Computed values

When diamond-cubic Ge is calculated with GFN1-xTB (tight binding) (remark: without LO-TO splitting), the highest phonon wavenumber at q = 0 (without LO–TO splitting) is 227 cm⁻¹. Experimentally, it has a highest zone-centre phonon of 300.7 cm⁻¹ (diamond, single crystal, 298 K, Raman scattering).
When FePtNi₂ [P2/m] (+1.5% biaxial strain in the (010) plane) is calculated with PBEsol, the density of electronic states g(E) within roughly 0.4 eV on either side of the Fermi level is 0.955 states/eV per atom, the electron spin polarization in an energy window around E_F is -49.95 %, the largest atomic spin magnetic moment is 2.967 μ_B, the ΔE vs. the undeformed cell is 3.930 meV atom⁻¹ and the ⟨σ_∥⟩ (tension positive) is 3.482 GPa.
We ran SevenNet-0 (machine-learned potential) on Al₂O₃ [R3̄] and found that its Hill shear modulus is 119.0 GPa, its Young's modulus (Voigt–Reuss–Hill average) is 294.4 GPa, its elastic tensor component C11 is 424.7 GPa, its elastic tensor component C12 is 133.6 GPa, its elastic tensor component C13 is 69.80 GPa and its elastic tensor component C33 is 318.5 GPa. Experiment gives Al2O3 (phase not stated) a shear modulus of 155 GPa (300 K). Experiment gives Al2O3 (α, R-3c) a Young's modulus of 390 GPa (ceramic).
We ran LDA on MnCo2 [P-3m1] (at 5 GPa) and found that its dilatation ΔV/V is -1.496 %.
We ran PBE on TaVCSi [R3m] (+2.25% biaxial strain in the (0001) plane) and found that its density of electronic states g(E) within roughly 0.2 eV on either side of the Fermi level is 0.844 states/eV per atom, its avg. Fermi velocity v_F is 3.590 10⁵ m/s, its ΔE vs. the undeformed cell is 8.490 meV atom⁻¹ and its ⟨σ_∥⟩ (tension positive) is 4.854 GPa.
When Y₂ScInN₄ [Cm] is calculated with PW91 (remark: doubtful: it includes the strain energy of another functional's geometry), the enthalpy of formation is -1.26 eV per atom.
We ran PBEsol on Ba₂PbTiO₆ [Fm3̄m] and found that its bulk modulus K is 147 GPa.
When PbCaTi₂O₆ [Pmm2] is calculated with r2SCAN (remark: doubtful: it includes the strain energy of another functional's geometry), the enthalpy of formation is -3.01 eV per atom.
When NbWTi2O8 [Pm] (-0.5% biaxial strain in the (001) plane) is calculated with PET-OMat-S (machine-learned potential), the mean atomic volume is 11.5 Å^3/atom.
We ran r2SCAN on CdInAlO4 [R3m] (at 15 GPa) and found that its theoretical minimum direct band gap is 1.695 eV.
We ran PBE on CoRu3Si4 [Pm] (on the lattice of CoNi3Si4) and found that its mean nearest-neighbor separation is 2.289 Å and its average nearest-neighbor distance at the 10-coordinate Ru site is 2.511 Å.
We ran PBE+U on Mg₂Mn₃O₅ [C2/m] and found that its largest atomic spin magnetic moment is 4.590 μ_B.